Calculations on a Zn atom (bonded to 4 O; 3.78 Å from the defect) at interstitial H (charge -1; as H on metal; nearest metals Zn at 1.7 Å, Zn at 1.7 Å, Ga at 3.3 Å, Zn at 3.5 Å and In at 3.7 Å) in reduced-density amorphous InGaZnO4 (ρ = 5.53 g cm⁻³) with DFT-r2SCAN (remark: not checked against measurements; a learned potential made the glass; usually not the lowest form at this charge; without the cell's charged background, about 0.2 eV higher per unit of positive charge; with the core hole its sign may differ) yield an initial-state Zn 1s binding energy relative to the average for zinc in the defect-free film of -0.32 eV and a Zn 1s binding energy shift in the initial-state approximation, relative to the same atom without the defect of 0.06 eV.